mBEEF predicts that Ce2CuRuSi2 (P-4m2) (remark: doubtful: it includes the strain energy of another functional's geometry) has a formation enthalpy of -0.55 eV atom⁻¹.

HSE06 predicts that CoPt2Cu3 (Pmmm) has a bulk elastic modulus of 166 GPa.

PBEsol+DMFT gives tetragonal RhNi6Au (P4/mmm) a long-time d-shell moment in the paramagnet (maximum over sites) of 0.346 Bohr magnetons, a largest unscreened (instantaneous) d-shell local moment of 1.228 Bohr magnetons and a quasiparticle mass enhancement 1/Z of 2.024.

PBEsol gives orthorhombic In4Se3 (Pnnm) an average volume per atom of 27.0 Å³/atom.